r2SCAN predicts that the (110) surface of NbO in Pm-3m (4.0 Å film) has a density of states within about 0.2 eV of the Fermi energy of 0.775 states/eV per atom.

PET-OMat-S (machine-learned potential) predicts that a (110)-oriented surface of Si₃C in No. 44 (12.9 Å film) has a surface energy σ of 1.4 J/m2.

WC gives arsenic incorporated on the tellurium sublattice in a sheet of MoTe₂ (7.14% As) (remark: doubtful) a total spin magnetic moment of the cell of 0.000 μB and a highest spin moment of any atom of 0.000 μB.

LDA gives a (001)-oriented surface of HfTiO₄ in No. 4 (5.0 Å film) a calculated electronic band gap of 2.6 eV. In the lab, HfTiO4 (orthorhombic, Pbcn) shows an optical gap of 3.42 eV (nanostructure, nanocrystalline sputtered film, allowed indirect transition, optical transmission).

PBE predicts that a (101̄0)-oriented surface of MgCdSe₂ in No. 186 (11.2 Å film) has a surface energy σ of 0.4 J/m2.

PBE predicts that a neutral Si vacancy (next to 1 Co and 3 Ni) in CoNi3Si8 in Pmmm (24-atom cell, from the pure elements) (remark: doubtful: it includes the strain energy of another functional's geometry) has an E_form of 1.3 eV.

PBE gives sulfur incorporated on the nitrogen sublattice in sinoite (Si₂N₂O) (1 in 16) a total spin magnetic moment of the cell of 1 μB and a highest spin moment of any atom of 0.114 μB.

PET-OMAD-S+D3(BJ) (machine-learned potential) gives a (0001)-oriented surface of alpha-quartz GeO₂ (7.6 Å film) a surface energy σ of 1.1 J/m2.

rev-vdW-DF2 gives an atomically thin sheet of BN in No. 187 (3 layers) an IP of 6.0 eV.

PBEsol gives a neutral Al vacancy in FeAl2O4 in Fd-3m (28-atom cell) a density of states within about 0.4 eV of the Fermi energy of 0.205 states/eV per atom, a total spin magnetic moment of the cell of 0.000 μB and a highest spin moment of any atom of 3.445 μB.

PBE predicts that an atomically thin sheet of AlGaSeS has an IP of 6.0 eV.

TPSS predicts that TiSnSiO₆ in No. 1 (remark: doubtful) has a harmonic mean of the directional hole effective masses of 3.797 m₀.

LDA gives ZrTiCl8 in P2 a Voigt–Reuss–Hill shear modulus of 9.68 GPa, a VRH-averaged elastic modulus E of 24.87 GPa, an ω_max(Γ) of the simulation cell of 460.7 cm⁻¹, a formation energy referenced to the P2/c phases of ZrCl₄ and TiCl₄ of 2.743 meV/atom and a Poisson's ratio νH in the Hill approximation of 0.285.

r2SCAN predicts that the (010) surface of InGaPAs in Cm (4.1 Å film) has a surface energy σ of 0.5 J/m2.

PBE+D3(BJ) predicts that a (101̄0)-oriented surface of 4H-SiC (8.0 Å film, hydrogen-capped) has an IP of 5.0 eV.

HSE06@PBE predicts that a sheet of MoSTe in P-3m1 (1 layer) (remark: doubtful) has an IP of 4.6 eV.